Simulation summary

WMo7 (space group P2/m), -1.2% biaxial strain in the (100) plane / LDA / density of states within about 0.2 eV of the Fermi energy 0.637 states/eV per atom / average in-plane stress (tensile positive) -5.255 GPa
Tl₂TeCl₆ (space group Fm3̄m, no. 225), ε_[001] = +1%, uniaxial / LDA / E(ε) − E(0) 0.150 meV atom⁻¹ / uniaxial stress (tension positive) 0.243 GPa
Li₂AgBi (space group Fm3̄m, no. 225) / PET-OMat-S (machine-learned potential) / second-order elastic constant C11 28.30 GPa / second-order elastic constant C12 37.01 GPa / second-order elastic constant C44 27.28 GPa
chalcostibite CuSbS2 (space group Pnma), -0.8% biaxial strain in the (001) plane / MACE-MPA-0+D3(BJ) (machine-learned potential) / E(ε) − E(0) 0.650 meV atom⁻¹ / average in-plane stress (tensile positive) -0.653 GPa
BiMn₂SbO₆ (space group R3, no. 146), AFM, alternating (0001) planes / PBEsol / net magnetic moment μ 0.20 μB/atom
Y₂Bi₂Se₃Te₃ (space group Cm, no. 8), -3% biaxial strain parallel to (100) / PBE0@PBE / theoretical minimum direct energy gap 2.145 eV
K3Sb (space group P63/mmc), at 2 GPa / vdW-DF2 / CBM effective mass 0.11 m₀
ScCu₂AlO₄ (space group C2/m, no. 12) / WC (remark: doubtful: it includes the strain energy of another functional's geometry) / ΔHf -2.21 eV/atom
Sn₂Cu (space group I4/mmm, no. 139) / PBE+D3(BJ) / density of states within about 0.2 eV of the Fermi energy 0.404 states/eV per atom
PtNiGeSi (space group P2₁/m, no. 11), with the lattice vectors of PtPdGeSi / PBEsol / mean nearest-neighbor separation 2.410 Å / average distance from the Ni site to its 10 nearest neighbors 2.689 Å
Pb₂ZrRuO₆ (space group P4mm, no. 99) / RPBE / net magnetic moment μ 0.19 μB/atom
FeCoSi4 (space group R-3m), +1.2% biaxial strain in the (0001) plane / PBEsol / unit-cell edge length a 3.825 Å / c 18.27 Å / density 4.887 g/cm3 / mean nearest-neighbor separation 2.315 Å / minimum first-shell coordination distance d_min of Si 2.314 Å / longest Si–neighbour distance in the first coordination sphere 2.326 Å